DFT results

| compound | symmetry | method | result |
|---|---|---|---|
| CuBO₂ | Fddd, no. 70 | r2SCAN meta-GGA | formation enthalpy -1.52 eV per atom |
| MgCdZn₂S₄ | I4̄2m, no. 121 | r2SCAN meta-GGA | density ρ 3.80 g/cm^3; energy relative to competing phases 23 meV atom⁻¹; E_coh 3.27 eV per atom |